DFT results

Ga dangling bond back-bonded to three N atoms near the interface of SiO$_{2}$ on the polar faces of Al$_{0.25}$Ga$_{0.75}$N, 0.6 Å into the Al0.25Ga0.75N from interface 1, the metal face, (0001), of Al0.25Ga0.75N against SiO2, total charge 0, reaction: among the atoms of Ga-H + HCl, a step that breaks Ga-O, Ga-H and Cl-H and forms Al-Cl and H-H
functional: r2SCAN
remark: one path at one site in one model; a more direct path may be much lower; an end point may not be fully relaxed; may include a change elsewhere in the stack; more than one step, with one saddle converged; not checked against measurements
E(TS) w.r.t. isolated passivated site (q = 0) + gas-phase HCl: 0.81 eV